Simulation summary

Calculations on a free-standing (100) film of 6 cation layers cut from antipolar orthorhombic (Pbca) ZrO2 (indexed on a 10.1 × 5.3 × 5.1 Å cell, at +3% biaxial strain, bare) with r²SCAN+rVV10 (remark: not checked against measurements; it may have no barrier to the lower form; only metastable) yield an in-plane surface stress τ in the direction of the 5.24 Å cell vector (positive in tension) of -2.76 N/m, a transverse surface stress (90° to the 5.24 Å cell axis, tensile > 0) of -0.52 N/m and an absolute value of the shear surface stress τxy with x parallel to the 5.24 Å lattice vector of 0.00 N/m.